formula & space group & functional & calculated excess of the smallest direct bandgap over the fundamental bandgap at the DD-RSH-CAM level [eV] \\
\hline
barium hexafluorosilicate (BaSiF6) & No. 166 & DD-RSH-CAM with spin-orbit coupling & 0.00 \\
HSSc & No. 194 & DD-RSH-CAM & 0.00 \\
BaK2Sb2Sr & No. 187 & DD-RSH-CAM with spin-orbit coupling & 0.11 \\
K2AgP & Cmcm & DD-RSH-CAM with spin-orbit coupling & 0.12 \\
B2 potassium bromide & - & DD-RSH-CAM with spin-orbit coupling & 0.17 \\
Li3SbSe4 & No. 215 & DD-RSH-CAM with spin-orbit coupling & 0.03 \\
BiClF6K & No. 8 & DD-RSH-CAM with spin-orbit coupling & 0.00 \\
Ca3Li4N6Si2 & No. 2 & DD-RSH-CAM & 0.15 \\
Ba2BrN & No. 166 & DD-RSH-CAM with spin-orbit coupling & 0.00 \\
AgAs2Cs2K3 & No. 160 & DD-RSH-CAM with spin-orbit coupling & 0.43 \\
magnesium azide (Mg(N3)2) & No. 10 & DD-RSH-CAM & 0.62 \\
BiF5Tl2 & No. 11 & DD-RSH-CAM with spin-orbit coupling & 0.03 \\
Br6ClGaPb2 & No. 1 & DD-RSH-CAM with spin-orbit coupling & 0.18 \\
lithium tetrahydroberyllate (Li2BeH4) & No. 14 & DD-RSH-CAM & 0.00 \\
O5Pa2S2Zr & No. 156 & DD-RSH-CAM with spin-orbit coupling & 0.32 \\
CdAl3P3Se & P3m1 & DD-RSH-CAM with spin-orbit coupling & 0.40 \\
B2BaBe2O6 & No. 70 & DD-RSH-CAM with spin-orbit coupling & 0.15 \\
AgH2K & No. 140 & DD-RSH-CAM with spin-orbit coupling & 1.83 \\
H4N2Sr2 & No. 44 & DD-RSH-CAM with spin-orbit coupling & 0.18 \\
CsGaS2-mC16 & - & DD-RSH-CAM with spin-orbit coupling & 0.02 \\
AgC & No. 187 & DD-RSH-CAM with spin-orbit coupling & 1.62 \\
Br6Hg2Te & No. 1 & DD-RSH-CAM with spin-orbit coupling & 0.09 \\
SnP2Se6 & C2 & DD-RSH-CAM with spin-orbit coupling & 0.26 \\
H3LiMg & No. 161 & DD-RSH-CAM & 0.32 \\